Crystal, System, Method, Remark, "Film thickness from the topmost atom of the uncoated substrate to the topmost atom of the monolayer, ignoring hydrogen [angstrom]"
bare hexagonal La2O3(0001), "ordered monolayer of the sulfonic acid C10H5F17O3S (R-SO3H → RSO3* + H*, R = 1H,1H,2H,2H-perfluorodecyl, H* on a surface anion), 3.74 molecules per nm², 2 per cell", rev-vdW-DF2, this kind of calculation missed its lab check; includes a rearrangement of the surface, 15.5